First-principles data

Within DFT-PBE, the (110) surface of HfSnO4 (I41md) (9.6 Å film) (remark: doubtful: it includes the strain energy of another functional's geometry) is found to have an E_surf of 1.15 J m⁻².
The (11-20) surface of NbS (P-6m2) (9.8 Å film) was studied in DFT (r2SCAN), where its E_surf equals 1.33 J m⁻².
Within DFT-PBEsol, a (100)-oriented Pb₂Al₂ZrCa surface (I4mm, tetragonal) (film 4.3 angstroms in thickness) (remark: doubtful: it includes the strain energy of another functional's geometry) is found to have an E_surf of 0.99 J m⁻².
a (100)-oriented Ca₂Rb₄CsAs₃ surface (I4/mmm, tetragonal) (film 5.5 angstroms in thickness) was studied in PET-OMat-S (machine-learned potential), where its E_surf equals 0.17 J m⁻².